DFT results

| Crystal | System | Functional | Minimum Zr–O bond length [Å] | Maximum bond distance r_max(Zr–O) [Å] | Zirconium–oxygen bond distance to the adsorbate [Å] |
|---|---|---|---|---|---|
| pristine monoclinic ZrO2(-111) | surface Zr atom (bonded to 6 O, and to O of the adsorbate; 1.4 Å below the adsorbate-free surface's top heavy atom) beside adsorbed atomic O, adsorbed at an areal density of 0.75/nm² | r2SCAN+rVV10 | 2.04 | 2.26 | 2.21 |